{"formula": "Ca₃TeO₆ (calcium orthotellurate)", "sg": "R-3, no. 148", "xc": "HSE", "net moment [μB per atom]": 0.0}
{"formula": "Ga₃AlN₄", "sg": "Pmn2₁, no. 31", "xc": "HSE", "net moment [μB per atom]": 0.0}